First-principles data

atomic Al adsorbed on Al-terminated Al3Ta(110) precovered with 17.2 Al per nm², slab cell with a surface area of 1.4 nm² by RPBE//rev-vdW-DF2 (remark: the same calculation in rev-vdW-DF2 missed its lab check on clean surfaces) → ΔE_form vs. Al(s) 0.44 eV, E_ads − E_ads(clean surface), positive if weaker 0.19 eV
AlH(CH3) adsorbed on (110)-oriented, Al/Ni-terminated NiAl after prior adsorption of 5.3 CH3 per nm², slab cell with a surface area of 0.94 nm² by optB88-vdW//rev-vdW-DF2 (remark: the same calculation in rev-vdW-DF2 missed its lab check on clean surfaces) → formation energy using bulk aluminum and the gas-phase CH4 molecule as references -0.63 eV, E_ads − E_ads(clean surface), positive if weaker -0.09 eV
iPr-amd adsorbed on Al/Cu-terminated η2-CuAl(001) (axes b < c < a), iPr-amd: N,N'-diisopropylacetamidinate by r2SCAN+rVV10//rev-vdW-DF2 (remark: the same calculation in rev-vdW-DF2 missed its lab check) → E_form (ref. CH4(g), NH3(g), H2(g)) 5.31 eV
CH3CHOH/Ru(0001) precovered with dmbd at a density of 1.3 nm⁻², 1.59 nm² cell, dmbd: 2,3-dimethylbutadiene by optB88-vdW//rev-vdW-DF2 (remark: the same calculation in rev-vdW-DF2 missed its lab check on clean surfaces) → E_form (ref. CH4(g), H2O(g), H2(g)) 1.31 eV
N_O in amorphous In-Ga-Zn-O (In:Ga:Zn = 1:2:1), site: O, original coordination: 2 Ga (1.82, 1.87 Å) + 1 In (2.08 Å), Fermi level: CBM, reference states: ½N2 and ½O2 by DD-PBE0 (remark: a learned potential made the glass; not checked against measurements, and a related check on crystals missed; one site in one model; includes a lasting rearrangement of the glass) → defect formation energy, q = +1 6.40 eV
RhCl on MnP-type RhSi(011) (axes b < a < c), Si termination, precovered with 3.8 Cl per nm², slab cell with a surface area of 1.58 nm² by RPBE//rev-vdW-DF2 (remark: the same calculation in rev-vdW-DF2 missed its lab check on clean surfaces) → E_f [reference phases: Rh(s), HCl(g), H2(g)] -0.34 eV
interstitial O near the a-Al2O3/a-In3GaZn2O8 interface, within amorphous Al2O3, 1.3 Å off interface 1, attached to 2 O in charge state q = +2, to 3 Al in charge state q = -2, electron chemical potential at the VBM of a-In3GaZn2O8, O2 molecules as reference by r²SCAN (remark: one site in one model; includes a wider rearrangement of the stack; not converged with the cell's size; not checked against measurements) → formation energy (q = 0) 1.38 eV
interstitial H near the a-Al2O3/a-Si3N4 interface, d = 3.8 Å from interface 2 into a-Si3N4, bonding: 1 N (q = +1), 1 Si (q = -1), EF = VBM of a-Si3N4, reference: molecular H2 by HISS (remark: one site in one model; its rebonding leaves an atom further out short of a bond; the H stays a proton, with its electrons on the stack's own atoms; not checked against measurements) → formation energy (q = 0) 1.18 eV